First-principles data

| Crystal | Case | Method | Remark | Result |
|---|---|---|---|---|
| the gas-phase dissociative electron attachment e⁻ + ZrH2 → ZrH + H⁻ | - | r²SCAN-D4//ωB97X-D3(BJ) | not checked against measurements; a ground state's spin is unsure | thermochemical threshold energy at 0 K 2.19 eV |
| gaseous GaC12H27O3 in the saturated vapor over solid Ga2(OtBu)6 | molecular crystal, space group P-1, 1 formula unit per primitive cell, hypothetical packing copied from the In analogue, an ordered model of a disordered crystal | r²SCAN+rVV10//rev-vdW-DF2 | the same calculation in rev-vdW-DF2 missed its lab check on differences between like compounds; melting and decomposition are ignored | mole fraction (at the temperature where the vapor pressure is 1 Torr) 4e-05 |